First-principles data

Sr8CuCoFe6O24 (Pm-3m, No. 221) by r2SCAN → formation enthalpy -2.2 eV/atom
HfZr2O6 (Pbca), (120) surface by r2SCAN → ionization energy 6.2 eV
Sn3O4F4 (C2/c, No. 15), F monovacancy (V_F) by the study of a defect (r2SCAN+rVV10, against HSE06's band edges) → E_f(defect) at E_F = (E_V + E_C)/2 for the most favorable chemical potentials 0.12 eV
Sc3HfP4 (Cmmm) by r2SCAN → atomic volume 18 A^3/atom
CoMnSiO4 (Pnma) by r2SCAN+U → modulus of rigidity 55 GPa, Young's modulus 147 GPa
NdPaO4 (P4/mmm, No. 123) by r2SCAN (on a learned potential's structures, which DFT didn't relax again where its forces were small, with any size correction from that potential's own relaxations) → interstitial Cu migration barrier along the lowest-energy path 2.16 eV
YNi4As2 (P42/mnm, No. 136) by r2SCAN → compression modulus 160 GPa
W8O25 (P-4, No. 81) by r2SCAN (remark: the magnetic order is undecided) → magnetization M 0.0 μ_B/atom
Pt3Ag (R-3m, No. 166) by r2SCAN → calculated density 18.38 g/cm^3, energy above the convex hull of competing phases 16 meV per atom, cohesive energy (E_coh) 5.00 eV/atom, N(E_F) 1.11 per eV per atom
RbTl3Cr2V2Cl12 (Pm), element: Cr by r2SCAN+U (U by linear response) → r2SCAN+U band gap (own U, no V) 3.87 eV
BiCuI4 (P4122, No. 91) by HSE06 → computed direct band gap 2.30 eV, computed band-gap energy (incl. SOC) 1.65 eV
Gd7TaV7O29(BO3) (Cm) by HSE06 (remark: the magnetic order is undecided) → magnetization M 0.1 μ_B/atom
Ta2W2O11 (C2/m, No. 12) by r2SCAN+rVV10 → formation enthalpy -2.7 eV/atom
Pt4CuB2 (P-3m1) by r2SCAN → calculated density 16.14 g/cm^3, energy above the convex hull of competing phases 105 meV per atom, cohesive energy (E_coh) 5.73 eV/atom, N(E_F) 0.56 per eV per atom
ZnGa2GeP4 (I-42m, No. 121) by HSE06 → formation enthalpy -0.4 eV/atom
KTcO3 (Pm-3m, No. 221) by r2SCAN → modulus of rigidity 124 GPa, Young's modulus 308 GPa